{"compound": "monoclinic Sn2PbTe3", "space_group": "C2/c", "method": "PBEsol", "computed band gap [eV]": 0.0}